DFT results

GGA-PBEsol gives VTi2CN2 (No. 8) a volume of 9.4 Å^3/atom. CAM-B3LYP gives ordered Ga0.5Al0.5N (No. 166) (at p = 3 GPa) a calculated minimum direct band gap of 7.448 eV. HSE predicts that InScYb2O (No. 123) (remark: without LO-TO splitting) has a highest phonon wavenumber at q = 0 (without LO–TO splitting) of 344 cm⁻¹. GGA-PBEsol gives PdBaO3 (No. 186) (-1.2% strain applied along the [11-20] axis) an energy difference ΔE with respect to the unstrained lattice of 0.702 meV per atom and a uniaxial tensile stress (negative in compression) of -1.281 GPa. HSE predicts that LiKSe (No. 187) has a calculated minimum direct band gap of 3.183 eV. GGA-PBEsol predicts that ordered In0.6Al0.4As (No. 44) has a volume of 25.8 Å^3/atom. PET-OMat-S (machine-learned potential) gives WSrF6 (No. 149) a bulk modulus K of 27 GPa. HSEsol gives MnCu2GeSe3Te (No. 8) a calculated electronic band gap of 0.91 eV. MS-PBEl gives PtGdMgGe2 (No. 119) a mean density of states in a window of roughly ±0.2 eV centred on EF of 0.222 states/eV per atom, a spin polarization near EF of -16.61 % and a maximum site-projected spin moment of 6.882 Bohr magnetons. GGA-PBEsol predicts that GeInF5 (No. 15) (remark: doubtful: it relaxed to a cell whose proportions differ from the given one's by over 8%; without LO-TO splitting) has a highest phonon wavenumber at q = 0 (without LO–TO splitting) of 540 cm⁻¹. r²SCAN predicts that Al2InNP2 (No. 119) has a directionally averaged hole effective mass (harmonic mean) of 0.272 m_0. revTPSS gives CoNiTa4 (No. 97) (+0.5% strain applied along the [001] axis) a calculated electronic band gap of 0.00 eV. r²SCAN gives MgTi4AlC2 (P-6m2) a mean density of states in a window of roughly ±0.2 eV centred on EF of 0.537 states/eV per atom. r²SCAN gives Al4Pt2Ru (No. 166) (-2% strain applied along the [0001] axis) a minimum optical phonon frequency ω_min at the Γ point (imaginary modes negative) of 95.08 cm⁻¹. PBEsol+DMFT gives GaMnSi (No. 139) (+2% isotropic strain within the (001) plane) a highest long-lived on-site d-electron moment in the paramagnetic (PM) phase of 0.288 Bohr magnetons, a max. instantaneous d moment of 1.833 Bohr magnetons and a quasiparticle mass renormalisation of 1.304. HSE predicts that NbAuIn2 (P4/mmm) has a heat of formation of -0.14 eV/atom. r²SCAN gives CuBC4N4 (P-43m) (-0.8% biaxial strain in the (001) plane) a volume of 15.6 Å^3/atom. SevenNet-l3i5+D3(BJ) (machine-learned potential) predicts that Zn3Se2Te (No. 44) has a heat of formation of -0.57 eV/atom. v2-sregTM gives WC-type molybdenum monocarbide (+3% isotropic strain within the (10-10) plane) a mean density of states in a window of roughly ±0.2 eV centred on EF of 0.221 states/eV per atom and an average Fermi velocity of 5.179 10⁵ m/s. HSE gives PdZrHfMg (No. 99) a mean density of states in a window of roughly ±0.2 eV centred on EF of 0.472 states/eV per atom and an average Fermi velocity of 5.241 10⁵ m/s. PET-MAD-S 1.6 (machine-learned potential) predicts that LaAgZnAs2 (P3m1) has a volume of 22.7 Å^3/atom. HISS predicts that NbRhNi4 (F-43m) has a mean density of states in a window of roughly ±0.4 eV centred on EF of 0.582 states/eV per atom. GGA-PBEsol gives LaZnAsO (R-3m) (remark: without LO-TO splitting) a highest phonon wavenumber at q = 0 (without LO–TO splitting) of 404 cm⁻¹. r²SCAN gives stannite CdCu2SiTe4 (No. 121) (+1% isotropic strain within the (110) plane) a relative change in the (110) interplanar spacing of -0.751 %. GGA-PBEsol predicts that AgZnZr (No. 129) has a volume of 17.6 Å^3/atom. PET-MAD-S 1.6 (machine-learned potential) predicts that Ga5N3P2 (R3m) has a shear modulus (VRH average) of 71.13 GPa, an E_Hill of 179.7 GPa, a c11 of 219.1 GPa, a c12 of 65.42 GPa, a c13 of 74.05 GPa and a c33 of 283.4 GPa. r²SCAN gives Au2ZnSiTe4 (I-42m) a density ρ of 7.045 g/cm3, a mean NN distance of 2.622 Å, an a-axis length of 6.131 Å, a lattice parameter c of 12.51 Å and an avg. NN distance at the Au site (4 neighbors) of 2.714 Å. HISS predicts that ordered Cd0.2Zn0.8Te (No. 160) has a calculated electronic band gap of 2.26 eV. GGA-PBEsol predicts that Ag3SbS2Te2 (C2) has a θD^el of 152.6 K. PBEsol+SOC predicts that Sn2Si3C4Ge (No. 119) (remark: doubtful: it includes the strain energy of another functional's geometry) has a heat of formation of 0.43 eV/atom. SevenNet-0 (machine-learned potential) predicts that HfV2PtS8 (C2/m) has a bulk modulus K of 34 GPa. r²SCAN predicts that CdInGaTe4 (I-4) has a θD^el of 173.6 K.